1. SiHCl3* → SiCl3* + H* step on Si-terminated CoSi2(111) at a CO precoverage of 3.6 nm⁻², slab cell with a surface area of 1.12 nm²: harmonic transition-state theory on optB88-vdW//rev-vdW-DF2 (remark: the same calculation in rev-vdW-DF2 missed its lab check on clean surfaces' barriers; may be too fast, as any rise to the separated fragments isn't counted) log10(kf/s⁻¹) at 200 °C 2.8, log10(kf/s⁻¹) at 300 °C 4.5, log10(kf/s⁻¹) at 400 °C 5.7, log10 of the reactive uptake coefficient at 300 °C, excluding site blocking by the layer -6.4
2. boundary diffusion of Zr in fcc Al along the Σ11 (113)[1-10] symmetric tilt boundary: PBEsol (remark: the same calculation in r2SCAN missed its lab check) energy of substitutional Zr relative to the lowest-energy Zr configuration there 0.00 eV, energy of the Zr–vacancy pair on the Al lattice sites above the Zr ground-state configuration there 0.68 eV
3. HCl on Al-terminated Ni2Al3(10-11): r2SCAN+rVV10//rev-vdW-DF2 (remark: the same calculation in rev-vdW-DF2 missed its lab check on binding energies; some starts fell apart, so it may be short-lived) harmonic Gibbs free energy of adsorption at 10 Pa and 200 °C 0.65 eV, harmonic Gibbs free energy of adsorption at 10 Pa and 300 °C 0.84 eV, harmonic Gibbs free energy of adsorption at 10 Pa and 400 °C 1.03 eV
4. Y2Si2O7 in the amorphous state, reaction Si-O + NH3 → Si-NH2 + H-O of one molecule with one Si-O bond, single typical site: bond length 1.67 Å, Si under attack with 4 O neighbors, departing O with 2 Si neighbors and a bond angle of 123°: transition-state theory on r2SCAN+rVV10 (remark: not checked against measurements; a learned potential made the glass; other bonds change too; the search is unsure in glasses with a metal; rough, as the saddle's unstable mode wasn't resolved; no tunnelling or back reaction) log10 of the rate in s⁻¹, normalized per bond, at the equilibrium gas loading for 1 bar and 400 °C -16.4, log10 of the rate in s⁻¹, normalized per bond, at the equilibrium gas loading for 1 bar and 900 °C -7.5
5. Al–N bond-breaking reaction of the AlN model cluster Al(OH)2(H2O)-NHAl(OH)2(H2O) with AcOH in water, 3 extra explicit H2O, [etchant] = 1 M, incoming ligand coordinates to the metal first: ωB97M-V/SMD//B3LYP-D4 (remark: this method missed its lab check; the change with temperature is unreliable; rough, as its top isn't a saddle; the metal has fewer neighbors than in many solids, so may react far more easily than its film; the metal may hold too few waters; ωB97M-V's barriers on metals are below measured ones; forms with a further bridge, which can be much lower, were left out) log10 of the per-bond transition state theory rate in s⁻¹ at 80 °C in 1 M etchant 5.8
6. HfF4(-111), reaction Hf(hfac)* + F* + Hhfac(g) → Hf(hfac)2* + HF(g) at a top Hf atom (originally bonded to 6 F), 1.78 nm² cell: r2SCAN+rVV10 (remark: not checked against measurements) energy change on ligand uptake -0.40 eV
7. gaseous Sm(C5H4SiMe3)3 (C5H4SiMe3 has SMILES C[Si](C)(C)c1cc[cH-]c1), from the crystal with space group Pbca, 8 formula units per primitive cell: rev-vdW-DF2 electric dipole moment 0.06 D, average samarium–carbon bond length 2.743 Å
8. AlCl4* → AlCl3* + Cl*, Al/Cu-terminated θ-CuAl2(101): harmonic transition-state theory on r2SCAN+rVV10//rev-vdW-DF2 (remark: the same calculation in rev-vdW-DF2 missed its lab check on barriers) log10(kf/s⁻¹) at 200 °C 11.4, log10(kf/s⁻¹) at 300 °C 11.6, log10(kf/s⁻¹) at 400 °C 11.7, log10 of the reverse reaction rate per site in s⁻¹ at unit coverages and 300 °C 4.6
9. uncovered (111) face of copper, surface Cu atom (bonded to 8 Cu, and to Al of the adsorbate; level with the adsorbate-free surface's top heavy atom; one of 3 alike) beside the adsorbed product of the step AlMe* → Al* + Me* (earlier: AlMe3 monomer dissociates at its bond to Me, then the fragment gives Me to the face), θ = 1.14 nm⁻²: r2SCAN ΔSCF on r2SCAN+rVV10 geometries (remark: its lab check passed, but had no case like this; the product may have lower forms) Cu 2p3/2 binding energy (referenced to the Fermi level, calibrated to one measured line) 932.70 eV, Cu 2p3/2 binding energy shift relative to the substrate peak -0.11 eV, Cu 2p3/2 initial-state shift vs. the substrate line -0.19 eV, relaxation contribution to the Cu 2p3/2 chemical shift with respect to the substrate peak 0.08 eV
10. interstitial H near the interface of HfSiO4 on Si(001), 0.6 Å into the Si from interface 1, the upper (001) face of Si against HfSiO4, bonded to 1 O at charge +1, bonded to 2 Hf at charge -1, Fermi level at the VBM of Si, against H2 molecules: HISS (remark: one site in one model; its depth differs with its charge; not checked against measurements) formation energy, charge state +1 -0.61 eV, formation energy, charge state -1 2.10 eV
11. diamond cubic Si in Fd-3m, cubic, cadmium at a substitutional site, μ_tot(q = +1) = 3 μB, μ_tot(q = 0) = 2 μB: HSE06 (remark: the spin is unsure) generalized coordinate change ΔQ, charge states +1/0 1.46 amu^½ Å, largest atom displacement on changing charge state, +1/0 0.09 Å
12. zero-bias junction of w-Al0.86B0.14N(0001) with Si-terminated CoSi2(111) on both sides, 8-cation-plane film, zigzag-chain ordered alloy, fluorite CoSi2 electrodes strained in-plane to match the film, sharp interfaces, single domain: RPBE on r2SCAN+rVV10 geometries (remark: the same calculation in r2SCAN+rVV10 missed its lab check; the electrode is strained by up to 7.1%; an electrode reconstructed; includes any change in the interface's bonding) n-type SBH difference between polarization states (away from minus toward the electrode) -0.27 eV
13. amorphous multicomponent oxide with In, Ga and Zn cations in a mole ratio of 2:1:2, O atom (bonded to 2 Ga and 1 Zn; 2.50 Å from the defect) at interstitial H (charge +1; as a hydroxyl; nearest metals Ga at 2.5 Å, Ga at 2.5 Å, Zn at 2.6 Å, In at 2.7 Å and In at 2.7 Å): LAK on r2SCAN geometries (remark: such values missed their lab check; a learned potential made the glass; includes a lasting rearrangement of the glass) electric quadrupole coupling constant C_Q of the O-17 nucleus 4.80 MHz
14. alpha-Al2O3, calcium incorporated on the aluminum sublattice complexed with lanthanum incorporated on the aluminum sublattice, charge 0, spin 1/2, about C1 symmetry, nucleus: O with 4 Al at 1.84 to 1.98 Å, 2.74 Å from the atom with the most spin: HSE06 ¹⁷O HFC principal value Aii (lowest in magnitude) 0.14 MHz, ¹⁷O HFC principal value Aii (second largest in magnitude) 0.15 MHz, principal component of A(¹⁷O) with the largest absolute value -10.9 MHz, core contribution to the ¹⁷O Fermi contact term 2.88 MHz
15. SiH3CH3* → CH3* + SiH3* on Si-terminated TaSi2(10-12) with 3.9 N(CH3)2 nm⁻² preadsorbed, slab cell with a surface area of 1.53 nm²: r2SCAN+rVV10//rev-vdW-DF2 (remark: the same calculation in rev-vdW-DF2 missed its lab check on clean surfaces' barriers; the surface itself rearranges; the layer rearranges into a higher form than its reference, and a lower one may exist; only an estimate, as no saddle converged) Ea,rev (from separately adsorbed products) 2.39 eV
16. pristine β-Si3N4(0001), C atom (bonded to 3 H and N; C-N 1.49 Å; one of 2 alike) of intact adsorbed ZrCp(NMe2)3, θ = 0.67 nm⁻²: HSE06 ΔSCF on r2SCAN+rVV10 geometries (remark: its lab check passed, but had no case like this; the surface is metastable, as it has a lower form; partly dissociated, with a bond stretched by over 18%) BE(C 1s) relative to E_vac of the surface prior to adsorption (single-line experimental calibration) 291.21 eV